r2SCAN+SOC run on Hf8Pd (space group I4/mmm), at 3 GPa finished: volume per atom = 20.4 Å³/atom
HSE06 run on Zr2MgAl (space group Pmmm), on the lattice of Zr2ZnAl finished: calculated VBM–CBM gap = 0.00 eV
r2SCAN+rVV10 run on Mo3Ni (space group Pm-3n) finished: calculated VBM–CBM gap = 0.00 eV
SCAN run on ordered CuS0.5Te0.5 (space group P-4m2), +2.4% equibiaxial strain in (100) finished: calculated VBM–CBM gap = 0.00 eV
PBEsol run on FeIr3Rh (space group Cm) (remark: not the ground state) finished: volume per atom = 13.4 Å³/atom
rev-vdW-DF2 run on Sc2HfIr2 (space group P-3m1), +1.5% axial strain in the [11-20] direction finished: mean density of states in a window of roughly ±0.2 eV centred on EF = 0.593 states/eV per atom
MACE-MPA-0 (machine-learned potential) run on In2Al4P3As3 (space group P3m1) finished: ΔEf = -0.42 eV per atom
PBEsol run on Ga2NP (space group R3m) finished: ΔEf = -0.24 eV per atom